Simulation summary

Within DFT (r2SCAN), Mg10In6Ga (space group P-31m) is found to have an unscreened intraband plasma energy of 5.70 eV, a ħω of the lowest plasmon of 11.53 eV, a plasmonic figure of merit −ε′/ε″ at 633 nm of 1.5, an opaque-surface solar absorptance α_sol of 17 %, a VLT (10 nm film) of 18 % and a hyperbolic spectral bandwidth Δ(ħω) of 0.00 eV.

Ni7Pt (space group Fm-3m) was studied in DFT (r2SCAN), where its unscreened intraband plasma energy equals 6.24 eV, its plasmonic figure of merit −ε′/ε″ at 633 nm equals 0.53, its opaque-surface solar absorptance α_sol equals 27 %, its VLT (10 nm film) equals 17 % and its avg. Im ε_inter for λ from 800 to 2500 nm equals 38.

Nb2RuGa3 (space group P63/mmc) was studied in DFT (r2SCAN), where its unscreened intraband plasma energy equals 3.30 eV, its minimum Drude plasma frequency over polarization directions equals 3.19 eV, its ħω of the lowest plasmon equals 18.82 eV, its opaque-surface solar absorptance α_sol equals 44 %, its VLT (10 nm film) equals 21 % and its hyperbolic spectral bandwidth Δ(ħω) equals 0.00 eV.

La2HfPd9 (space group P4/mmm) was studied in DFT (r2SCAN), where its unscreened intraband plasma energy equals 3.82 eV, its ħω of the lowest plasmon equals 9.99 eV, its opaque-surface solar absorptance α_sol equals 51 %, its VLT (10 nm film) equals 13 %, its hyperbolic spectral bandwidth Δ(ħω) equals 0.00 eV and its avg. Im ε_inter for λ from 800 to 2500 nm equals 7.0.

Within DFT (r2SCAN), Ni7GaB2 (space group I4/mmm) is found to have an unscreened intraband plasma energy of 3.34 eV, a minimum Drude plasma frequency over polarization directions of 2.68 eV, a ħω of the lowest plasmon of 18.30 eV, a plasmonic figure of merit −ε′/ε″ at 633 nm of 0.26, an opaque-surface solar absorptance α_sol of 37 % and a VLT (10 nm film) of 21 %.

Within DFT (r2SCAN), Ti4C3As (space group P63/mmc) is found to have an unscreened intraband plasma energy of 3.49 eV, a minimum Drude plasma frequency over polarization directions of 3.38 eV, a ħω of the lowest plasmon of 12.27 eV, an opaque-surface solar absorptance α_sol of 45 %, a VLT (10 nm film) of 26 % and a hyperbolic spectral bandwidth Δ(ħω) of 0.00 eV.

Within DFT (r2SCAN), La2SiP4 (space group P21/m) is found to have an unscreened intraband plasma energy of 3.42 eV, a minimum Drude plasma frequency over polarization directions of 0.26 eV, a ħω of the lowest plasmon of 15.29 eV, an opaque-surface solar absorptance α_sol of 59 %, a VLT (10 nm film) of 48 % and a hyperbolic spectral bandwidth Δ(ħω) of 1.21 eV.

Within DFT (r2SCAN), SrPt2SnSi (space group P4/nmm) is found to have an unscreened intraband plasma energy of 4.83 eV, a minimum Drude plasma frequency over polarization directions of 3.32 eV, a ħω of the lowest plasmon of 13.56 eV, a plasmonic figure of merit −ε′/ε″ at 633 nm of 0.56, an opaque-surface solar absorptance α_sol of 36 % and a VLT (10 nm film) of 31 %.